When Ca on the Sr site in SrAgSi in P6$_3$/mmc, No. 194 (1 of 8 replaced) is calculated with PET-MAD-S 1.6 (machine-learned potential), the ΔE$_{sub}$ is 0.1 eV.

We ran TM on a neutral Pt-on-Nb antisite in Nb$_2$Pt$_9$Au in P4/mmm, No. 123 (24-site supercell) and found that its density of states within about 0.4 eV of the Fermi energy is 0.856 states/eV per atom.

We ran vdW-DF-cx on a neutral Rh-on-La antisite in La$_2$Rh$_3$Co$_2$B$_4$ in Fmmm, No. 69 (pure-element reservoirs, 33-atom supercell) (remark: doubtful: it includes the strain energy of another functional's geometry) and found that its formation enthalpy is 2.2 eV.

When gallium monoxide in Immm, No. 71 is calculated with DFT (r2SCAN), the VRH shear modulus G is 52.37 GPa, the polycrystalline Young's modulus (Hill) is 135.5 GPa, the ν$_H$ is 0.294, the isotropic aggregate V$_P$ is 5.827 km/s, the transverse elastic wave velocity in the polycrystal is 3.147 km/s and the Debye temperature derived from elastic moduli is 439.6 K.

When a (010)-oriented surface of In$_3$Ga$_2$P$_5$ in Imm2, No. 44 (10.1 Å thin film) is calculated with DFT-PBEsol, the EA is 4.0 eV.

When K$_3$H$_2$F in Immm, No. 71 is calculated with DFT-PBEsol, the reciprocal of the direction-averaged inverse hole effective mass is 1.683 m_0, the VRH shear modulus G is 13.21 GPa, the polycrystalline Young's modulus (Hill) is 32.27 GPa, the ν$_H$ is 0.222 and the isotropic aggregate V$_P$ is 4.458 km/s.

We ran DFT (LDA) on a (100)-oriented surface of CdHg$_4$S$_2$Se$_3$ in Imm2, No. 44 (6.4 Å thin film) (remark: doubtful: it includes the strain energy of another functional's geometry) and found that its E$_{surf}$ is 0.4 J m-2.

We ran DFT (r2SCAN) on As substituting for Ti in 1T-TiSe2 in P-3m1 (1 in 9) (remark: doubtful: it includes the strain energy of another functional's geometry) and found that its ΔE$_{sub}$ is 4.1 eV.

When a neutral Zr-on-Zn antisite (site 1 of 4) in HfZr3Zn8 in P3m1 (36-atom cell, from the pure elements) is calculated with DFT (r2SCAN), the formation enthalpy is 0.7 eV.

When Mo substituting for V (site 1 of 4) in V2O3F3 in P1 (1 in 12) is calculated with HSE03, the theoretical HOMO-LUMO gap is 2.506 eV, the net magnetic moment of the simulation cell (spin only) is 7 μ_B and the maximum atom-resolved spin moment is 0.807 μ_B.

When Mg$_2$Zn$_8$Se$_2$Te$_3$S$_5$ in Pm, No. 6 is calculated with DFT (r2SCAN), the formation energy per atom is -0.9 eV per atom.

When a (010)-oriented surface of Sr$_3$PdP$_4$ in Immm, No. 71 (13.6 Å thin film) is calculated with hybrid DFT (HSE06), the electron work function is 3.4 eV.

We ran MS0 on Ca on the Pt site (site 2 of 2) in D024 TiPt$_3$ (1 of 24 replaced) and found that its density of states within about 0.4 eV of the Fermi energy is 0.500 states/eV per atom.

We ran DFT (r2SCAN) on Hg on the Ag site in AgZnGaS$_3$ in Cm, No. 8 (1 of 6 replaced) and found that its unit-cell edge length a is 13.02 angstrom, its length of lattice vector b is 3.809 angstrom, its c is 5.703 angstrom, its average nearest-neighbor distance at the 4-coordinate dopant site is 2.702 angstrom and its change in average atomic volume is 1.580 %.

When the (001) surface of RuGa2 in Fddd (6.5 Å film) is calculated with DFT (r2SCAN), the E$_{surf}$ is 1.8 J m-2.

We ran hybrid DFT (HSE06) on Zr$_4$TiCrN$_6$ in P3m1, No. 156 and found that its maximum atom-resolved spin moment is 2.357 μ_B.

When a neutral Mo interstitial in TlMo2O2Cl7 in P-1 (24-atom cell) is calculated with TM, the theoretical widest band gap in the vicinity of the Fermi level is 0.561 eV and the theoretical HOMO-LUMO gap is 0.397 eV.

We ran hybrid DFT (HSE06) on Cu$_2$Ga$_4$P$_2$SeS$_3$ in C2, No. 5 and found that its atomic volume is 20 Å^3/atom.

We ran DFT-PBEsol on a neutral Ge vacancy in CaCuPtGe2 in I-4m2 (25-atom cell, from the pure elements) and found that its formation enthalpy is 1.5 eV.

When BaCaCu$_8$P$_4$ in C2/m, No. 12 is calculated with TASK, the density of states within about 0.4 eV of the Fermi energy is 0.327 states/eV per atom.

We ran DFT-PBEsol on a neutral P monovacancy (site 1 of 2) in Al$_5$P$_3$As$_2$ in C2, No. 5 (30-site supercell) and found that its net magnetic moment of the simulation cell (spin only) is 0.988 μ_B and its maximum atom-resolved spin moment is 0.069 μ_B.

We ran r2SCAN-L on Mg2Ag3In in Cmmm and found that its density of states within about 0.4 eV of the Fermi energy is 0.226 states/eV per atom.

When the (001) surface of Ba4SiCl4 in C2/m (9.7 Å film) is calculated with DFT-PBEsol, the theoretical energy gap is 0.3 eV.

We ran hybrid DFT (HSE06) on NaAg$_2$AsO$_4$ in I-42m, No. 121 and found that its atomic volume is 15 Å^3/atom.

We ran HSE12s on the (11-20) surface of TiNb3C2P2 in P3m1 (4.9 Å film) and found that its theoretical energy gap is 0.0 eV.

We ran rev-vdW-DF2 on a 2D sheet of HfSTe and found that its EA is 5.0 eV.

We ran DFT-PBEsol on MgTi2Ga2 in P4/mbm (remark: without LO-TO splitting) and found that its highest optical phonon frequency at Γ is 303 cm⁻¹.

When Ru$_{10}$SiGe in C2/m, No. 12 is calculated with DFT (r2SCAN), the volumetric mass density is 11.27 g/cc, the mean nearest-neighbour (NN) spacing is 2.604 angstrom, the unit-cell edge length a is 7.529 angstrom, the length of lattice vector b is 7.536 angstrom, the c is 6.062 angstrom and the conventional unit cell angle β is 107.8 °.

We ran DFT-PBEsol on Ca$_4$Zn$_3$Sn in R-3m, No. 166 and found that its c$_{33}$ is 83.87 GPa, its c$_{44}$ is 20.14 GPa, its ν$_H$ is 0.272, its isotropic aggregate V$_P$ is 4.055 km/s, its transverse elastic wave velocity in the polycrystal is 2.270 km/s and its Debye temperature derived from elastic moduli is 258.8 K.

When NaCd$_2$InS$_4$ in I-42m, No. 121 is calculated with DFT-PBEsol, the atomic volume is 26 Å^3/atom.

We ran HISS on a (11-20)-oriented surface of AlSnO$_3$ in P-31m, No. 162 (5.0 Å thin film) and found that its theoretical minimum direct band gap is 4.591 eV.

We ran hybrid DFT (HSE06) on a (010)-oriented surface of UReB$_4$ in Cmmm, No. 65 (13.9 Å thin film) and found that its theoretical energy gap is 0.0 eV.